First-principles data

Formula; Space group; Case; Method; Remark; Result
the gas-phase reaction Pt(acac)2 → Pt(acac)(CH3) + CH3C(O)CHCO; -; acac: acetylacetonate; PBE0-D3(BJ); "the same calculation in ωB97M-V missed its lab check on main-group barriers; the saddle lies below the separated products; a bond opens before this saddle, over an unknown barrier"; "activation enthalpy at 298 K (one step) 183.1 kJ/mol; activation entropy at 298 K and 1 bar (one step) 9 J/(mol K)"
amorphous InGaZnO4 (cooled at 3 K/ps); -; "O atom (bonded to 1 In and 2 Zn; 3.59 Å from the defect) at an O vacancy holding one H (charge +1; as H on metal; the missing O was bonded to 1 In, 1 Ga and 2 Zn; nearest metals Zn at 1.8 Å, In at 2.2 Å, Zn at 2.3 Å, Zn at 3.0 Å and Ga at 3.1 Å)"; DFT (r2SCAN); "not checked against measurements; a learned potential made the glass; without the cell's charged background, about 0.2 eV higher per unit of positive charge; with the core hole its sign may differ"; "initial-state O 1s binding-energy shift (relative to its element's mean in the defect-free film) -0.18 eV; initial-state O 1s binding-energy shift (relative to the same atom without the defect) 0.08 eV"
Lu-doped wurtzite Ga0.75Sc0.25N with Lu on 8.33% of cation sites; -; stress-free, one quasi-random Ga32Sc12Lu4N48 cell; DFT (LDA); not checked against measurements; electromechanical coupling kt² 12.7 %
atomic H adsorbed on diamond(100)-(2×1), with one H on each dimer atom; -; coverage 0.99 per nm²; r2SCAN+rVV10; -; "deformation energy of the surface 0.00 eV; interaction energy of the deformed adsorbate and surface -0.10 eV; nonlocal dispersion term of the adsorption energy -0.04 eV; zero-point energy change on adsorption 0.03 eV; highest harmonic wavenumber of the adsorbate 236 cm-1"
elementary step HCOOH* + F* → HCOO* + HF* on Ir(111); -; -; harmonic transition-state theory on r2SCAN+rVV10//rev-vdW-DF2; the same calculation in rev-vdW-DF2 missed its lab check on barriers; log10 of the backward rate constant in s⁻¹ (300 °C, per site at unit coverages) 7.1
gas-phase reaction Mo(MeCp)(CO)(NO) + Si(OH)(NH2)3 → MoH(OSi(NH2)3)(MeCp)(CO)(NO); -; "second reactant: a molecular model of a silanol on nitride; surface modeled: silicon nitride"; r2SCAN-D4//ωB97X-D3(BJ); not checked against measurements; activation enthalpy at 298 K (from separated reactants, singlet path) -46.0 kJ/mol
aqueous conversion of [Ce(C2H3O2)(H2O)7]²⁺ (tricapped trigonal prismatic, doublet, ligand bound by 2 carboxyl O) to [Ce(C2H3O2)(H2O)8]²⁺ (capped square antiprismatic, doublet, ligand bound by 1 carboxyl O); -; "balanced by liquid water; ligand, in any protonation state: acetate"; ωB97M-V/SMD//B3LYP-D4 with no outer waters; not checked against measurements; standard Gibbs energy change at 25 °C 4.5 kJ/mol
H-terminated 4H-SiC(0001) (one H per surface Si atom); -; "etch step (*C)SiH3 + H(g) → *C• + SiH4(g) (H• breaking the last Si-C back bond, from the Si side; once the site has reacted with 2 H2), 0.98 nm² cell"; HSE06-D3(BJ)//r2SCAN+rVV10; "this method missed its lab check on barriers; a lower path may exist; may include the relief of strain in an etched pit; on the hexagonally stacked one of this polytype's two terraces; other bonds change too; semilocal DFT tends to lower or remove radicals' barriers"; reverse barrier (from an intermediate) 2.22 eV
amorphous In-Ga-Zn oxide (In:Ga:Zn = 1:2:1); -; "O atom (bonded to 1 Ga and 2 Zn; 3.43 Å from the defect) at an O vacancy (charge 0; the missing O was bonded to 1 Ga and 3 Zn; nearest metals Zn at 1.5 Å, Zn at 1.6 Å, Zn at 1.6 Å, Ga at 2.7 Å and In at 3.5 Å)"; LAK on r2SCAN geometries; "such values missed their lab check; a learned potential made the glass"; quadrupole coupling C_Q of ¹⁷O 3.20 MHz
breakup of surface-bound CHC into adsorbed CH and a C adatom on the aluminum-terminated (110) face of gamma-phase TiAl; -; -; r2SCAN+rVV10//rev-vdW-DF2; "not checked against measurements; the slab's lower magnetic state isn't used"; reaction energy (each species adsorbed separately) -0.23 eV
TaN; P-6m2; unsupported Ø 0.62 nm nanowire with [0001] axial orientation, made, 8 atoms per repeat, as Ta4N4; RPBE on rescaled r2SCAN geometries; "not checked against measurements; partly reconstructed from the ideal cut"; "excess energy over the bulk crystal (0 K) 0.915 eV/atom; excess energy per nominal surface area (0 K) 2.06 J/m²"
clean NiSi(010) surface (indexed in Pnma with b as the shortest axis); -; "O atom (in C5MoO5; bonded to C; one of 5 alike) of reacted Mo(CO)6 (split into C5MoO5 (on Ni and Si) and CO (on Ni)), coverage 0.89 per nm²"; PBEsol ΔSCF on r2SCAN+rVV10 geometries; "its lab check passed, but had no case like this; the thin slab distorts; the surface is metastable, as it has a lower form; other products may be lower; a charge-transfer final state, so the main line may lie higher"; core-level O 1s binding energy (from the Fermi level, calibrated to one measured line) 532.80 eV